When DyTiGe (No. 129) is calculated with r2SCAN meta-GGA, the shear modulus is 60 GPa and the Young's modulus is 148 GPa.
We ran r2SCAN meta-GGA on inverse perovskite Ca3SnN and found that its shear modulus is 39 GPa and its Young's modulus is 95 GPa.
When Ca24Co5TiO36 (No. 147) is calculated with r²SCAN+U, the shear modulus is 69 GPa and the Young's modulus is 175 GPa.
When V3CrIr4 (No. 123) is calculated with r2SCAN meta-GGA, the shear modulus is 137 GPa and the Young's modulus is 353 GPa.
When Hg2CdSe2S (No. 8) is calculated with r²SCAN+rVV10, the shear modulus is 13 GPa and the Young's modulus is 37 GPa.
When SrMgP2O7 (No. 14) is calculated with r2SCAN meta-GGA, the shear modulus is 43 GPa and the Young's modulus is 106 GPa.
We ran r2SCAN meta-GGA on PdAs2O6 (No. 162) and found that its shear modulus is 86 GPa and its Young's modulus is 220 GPa.
When Sc2In2N (No. 166) is calculated with r²SCAN+rVV10, the shear modulus is 39 GPa and the Young's modulus is 104 GPa.
We ran r2SCAN meta-GGA on SrAg6Sn2 (No. 123) and found that its shear modulus is 22 GPa and its Young's modulus is 58 GPa.
When DyCd8 (No. 139) is calculated with r2SCAN meta-GGA, the shear modulus is 20 GPa and the Young's modulus is 54 GPa.
We ran r2SCAN meta-GGA on Ag2GeS3 (No. 36) and found that its shear modulus is 14 GPa and its Young's modulus is 40 GPa.
When LaIrSiN (No. 129) is calculated with r2SCAN meta-GGA, the shear modulus is 94 GPa and the Young's modulus is 240 GPa.
We ran r2SCAN meta-GGA on Rh18Zn10AlB8 (No. 127) and found that its shear modulus is 89 GPa and its Young's modulus is 235 GPa.
We ran r²SCAN+rVV10 on Pt2SnTe3 (No. 164) and found that its shear modulus is 32 GPa and its Young's modulus is 81 GPa.
We ran r²SCAN+U on Hf2TiO6 (No. 12) and found that its shear modulus is 118 GPa and its Young's modulus is 303 GPa.
We ran r2SCAN meta-GGA on Dy2HfO5 (Cmcm) and found that its shear modulus is 52 GPa and its Young's modulus is 140 GPa.
When Ag3(NO3)Se (No. 198) is calculated with r²SCAN+rVV10, the shear modulus is 9 GPa and the Young's modulus is 26 GPa.
We ran r2SCAN meta-GGA on LaNb7O12 (P21/c) and found that its shear modulus is 96 GPa and its Young's modulus is 244 GPa.
When La2Pd6P3 (No. 189) is calculated with r2SCAN meta-GGA, the shear modulus is 49 GPa and the Young's modulus is 130 GPa.
When Al7BN8 (Cm) is calculated with r²SCAN+rVV10, the shear modulus is 138 GPa and the Young's modulus is 344 GPa.
We ran r2SCAN meta-GGA on CaLaNiFeO6 (No. 7) and found that its shear modulus is 82 GPa and its Young's modulus is 212 GPa.
We ran r2SCAN meta-GGA on Mg2ZnO3 (No. 36) and found that its shear modulus is 47 GPa and its Young's modulus is 127 GPa.
We ran r²SCAN+D4 on TiTaSe (No. 129) and found that its shear modulus is 44 GPa and its Young's modulus is 109 GPa.
We ran r2SCAN meta-GGA on KCuPdSe5 (No. 11) and found that its shear modulus is 14 GPa and its Young's modulus is 36 GPa.